* transition state for the gas-phase addition reaction MoO$_{2}$F$_{2}$ + SiH$_{2}$Cl$_{2}$ → MoO(SiH$_{2}$ClO)ClF$_{2}$, singlet path: ωB97X-D3(BJ) Si-Cl distance (breaking bond) 2.37 Å, Si-Cl Mayer bond order (breaking bond) 0.57, Mo-Cl distance (forming bond) 2.47 Å, Mo-Cl Mayer bond order (forming bond) 0.67, Si-O distance (forming bond) 1.84 Å, Si-O Mayer bond order (forming bond) 0.64
* amorphous In-Ga-Zn-O (In:Ga:Zn = 3:1:2), In atom (neighbours O at 2.08, 2.10, 2.13, 2.16, 2.21 and 2.47 Å; nearest metal In at 3.12 Å; 5.01 Å from the defect) at an O vacancy (charge +1; the missing O was bonded to 2 In, 1 Ga and 1 Zn; nearest metals In at 1.7 Å, In at 1.9 Å, Ga at 2.2 Å, Zn at 3.0 Å and Ga at 3.4 Å): LAK on r²SCAN geometries (remark: not checked against measurements; a learned potential made the glass; it may ionize in a larger cell; the isotropic part lacks core polarization; this form is never the stable one in HSE06) isotropic ¹¹⁵In hyperfine coupling 39.7 MHz, principal ¹¹⁵In hyperfine value (smallest in size) 37.8 MHz, principal ¹¹⁵In hyperfine value (middle in size) 38.1 MHz, principal ¹¹⁵In hyperfine value (largest in size) 43.2 MHz
* V_O near the Al$_{2}$O$_{3}$/GaN(0001) interface, 1.1 Å into the amorphous Al2O3 from interface 1, the Ga face, (0001), of GaN against Al2O3, total charge 0, reaction: the O vacancy + H2 → 2 H on its cations: HSE06 + transition-state theory with a kT/h prefactor (remark: one path at one site in one model; not checked against measurements) log10 of the zero-point-corrected forward rate per second (at 125 °C) 8.0, log10 of the zero-point-corrected forward rate per second (at 400 °C) 10.3, log10 of the zero-point-corrected reverse rate per second (at 125 °C) -11.5, log10 of the zero-point-corrected reverse rate per second (at 400 °C) -1.3
* perovskite SrTiO3 with 1 In for Ti and 1 interstitial H in 8 formula units, lowest arrangement found, stress-free, space group P1, pseudocubic axes a ≤ b ≤ c: PBEsol on r²SCAN+rVV10 geometries (remark: this method missed its lab check) optical permittivity along a 5.69, optical permittivity along b 5.44, optical permittivity along c 5.40
* Al-terminated fluorite AuAl2(111) with a flat, clean surface, cut with its top layer 0.87 Å above the next (Au) layer, primitive surface cell: PBEsol + Boltzmann transport (remark: the same calculation in r2SCAN missed its lab check on pure metals) diffuseness 1 - p of electron scattering (share of drift momentum lost, 0 if specular) 0.569, added resistivity times thickness per surface of a thick film 11.46 μΩ cm nm, diffuseness 1 - p of electron scattering (share of drift momentum lost, 0 if specular) (before relaxation) 0.599, added resistivity times thickness per surface of a thick film (if it were fully diffuse) 20.12 μΩ cm nm
* single-atom Ga on a free-standing graphene monolayer with a C divacancy, where it lands: r²SCAN+rVV10 (remark: the spin state depends on the k-mesh) Hirshfeld moment of Ga 0.00 μB, net spin moment 0 μB
* Si(110), with one H on each top Si atom, butanethiol adsorbed, 1.25 nm² cell: transition-state theory on HSE06-D3(BJ)//r²SCAN+rVV10 (remark: not checked against measurements) log10 of the rate constant of molecular desorption in s⁻¹ (150 °C) 12.1, log10 of the rate constant of molecular desorption in s⁻¹ (250 °C) 13.0
* CH$_{3}$N_ad → CH$_{3}$_ad + N_ad on TiSi$_{2}$(021) (C49 phase, Si termination, axes b > c > a): optB88-vdW//rev-vdW-DF2 (remark: not checked against measurements) reaction energy (each species adsorbed separately) -0.74 eV
* aqueous cleavage of the B-N bond of B(OH)2-NHBH2 (a cluster model of boron nitride) by HF with H3O⁺, 3 further explicit waters, etchant at 1 mol/L, its parts already together, associative path: ωB97M-V/SMD//B3LYP-D4 (remark: this method missed its lab check) electronic energy of the third intermediate relative to the separated reactants (adduct) -27.5 kJ/mol, electronic energy of the fourth transition state relative to the separated reactants (B-N breaks and H transfer) -19.6 kJ/mol, electronic energy of the product complex relative to the separated reactants -67.2 kJ/mol
* low-density a-InGaZnO$_{4}$ model with ρ = 5.53 g·cm⁻³, Ga atom (bonded to 4 O at 1.83 to 1.91 Å), defect-free, quenched sample 7: r²SCAN with semicore states (remark: such values missed their lab check; a learned potential made the glass) quadrupole coupling C_Q of ⁷¹Ga -19.9 MHz
* low quartz (SiO$_{2}$), $\mathrm{Ga_{Si}}$: DD-RSH-CAM (remark: this charge state isn't settled) distance from the Ga atom to its nearest neighbour, O (charge +3) 1.72 Å, displacement of the Ga atom from the lattice site (charge +3) 1.48 Å, distance from the Ga atom to its nearest neighbour, O (charge +2) 1.70 Å, displacement of the Ga atom from the lattice site (charge +2) 0.13 Å, distance from the Ga atom to its nearest neighbour, O (charge +1) 1.71 Å, displacement of the Ga atom from the lattice site (charge +1) 0.24 Å
* gas-phase dissociative electron attachment e⁻ + WF5(NEtMe) → WF5⁻ + NEtMe: r²SCAN-D4//ωB97X-D3(BJ) (remark: not checked against measurements) thermochemical threshold energy at 0 K 1.13 eV